First-principles data

DFT (PBEsol) run on Ba₂BiSbO₆ (P4/mmm), shear strain of +3.6% between the [001] and [110] directions finished: density of states within about 0.2 eV of the Fermi level = 0.149 states/eV per atom, energy relative to the unstrained cell = 3.246 meV/atom, shear stress = 1.821 GPa